RhO(OH) (Fdd2) | r2SCAN+D4 | crystal density: 6.92 g/cm3
Li3CuNbO5 (P-1) | r2SCAN meta-GGA | crystal density: 4.58 g/cm3 | formation energy ΔE_cp relative to the most competing phases: 83 meV per atom | E_coh per atom: 5.10 eV/atom
CsLaCd2Te4 (P3m1) | r2SCAN meta-GGA | crystal density: 5.29 g/cm3 | formation energy ΔE_cp relative to the most competing phases: 40 meV per atom | E_coh per atom: 3.13 eV/atom
BaHfV2O8 (C2/m) | r2SCAN meta-GGA | crystal density: 4.62 g/cm3 | formation energy ΔE_cp relative to the most competing phases: -11 meV per atom | E_coh per atom: 6.47 eV/atom
ThOsBr (P-3m1) | r2SCAN+rVV10 | crystal density: 9.84 g/cm3 | formation energy ΔE_cp relative to the most competing phases: 52 meV per atom | E_coh per atom: 6.47 eV/atom | total density of states (TDOS) at E_F: 0.52 per eV per atom
Ba2Pt3Cd14 (R-3m) | r2SCAN meta-GGA | crystal density: 9.48 g/cm3 | formation energy ΔE_cp relative to the most competing phases: 28 meV per atom | E_coh per atom: 2.25 eV/atom | total density of states (TDOS) at E_F: 0.41 per eV per atom
cubic perovskite RbMnF3 | r2SCAN+U | crystal density: 4.29 g/cm3 | formation energy ΔE_cp relative to the most competing phases: -26 meV per atom; vs measured: density 4.32 g/cm³ (perovskite)
TiPtZn2 (F-43m) | r2SCAN meta-GGA | crystal density: 10.67 g/cm3 | formation energy ΔE_cp relative to the most competing phases: 10 meV per atom | E_coh per atom: 3.93 eV/atom | total density of states (TDOS) at E_F: 0.38 per eV per atom
α-MoO3 | r2SCAN+rVV10 | crystal density: 4.83 g/cm3 | formation energy ΔE_cp relative to the most competing phases: 24 meV per atom | E_coh per atom: 5.71 eV/atom; vs measured: density 4.696 g/cm³ (299 K), cohesive energy 2136 kJ/mol (orthorhombic, atomization energy at 0 K)
Ir2Si (I4/mmm) | r2SCAN meta-GGA | crystal density: 17.00 g/cm3 | formation energy ΔE_cp relative to the most competing phases: 183 meV per atom | E_coh per atom: 6.69 eV/atom | total density of states (TDOS) at E_F: 0.51 per eV per atom; vs measured: Ir2Si (Pnma): density 17.066 g/cm³ (X-ray)
Be3ONF (R3m) | r2SCAN+rVV10 | crystal density: 2.92 g/cm3 | formation energy ΔE_cp relative to the most competing phases: 21 meV per atom | E_coh per atom: 5.76 eV/atom
Ba2SrMoO6 (I4/m), no spin | DFT (PBE) | crystal density: 5.74 g/cm3 | E_coh per atom: 5.67 eV/atom